Formula  Space group  Theory  Remark  Formation energy [eV/atom]
ZrTi₆N₇  C2/m, monoclinic  vdW-DF-cx  doubtful: it includes the strain energy of another functional's geometry  -1.95